Calculated properties

According to PBE, ZrHfC₂ (space group No. 160) has a density of 7.503 g cm⁻³, a ⟨dNN⟩ of 2.187 Å, a lattice constant a of 3.582 Å, a length of lattice vector c of 17.55 Å and an average Zr-site bond length (4 nearest neighbors) of 2.200 Å.
At the PBE level, BaCa2Sn3O9 (space group P4/mmm) shows a formation energy of -2.10 eV per atom.